Calculated properties

Task: estimate the GGA-PBE result for LiScCoH5 (lithium scandium cobalt hydride) [P4/nmm, tetragonal] ((001) in-plane biaxial strain of +3%, no out-of-plane cell relaxation) (remark: without LO-TO splitting).
Answer: highest optical phonon frequency at Γ 1783 cm⁻¹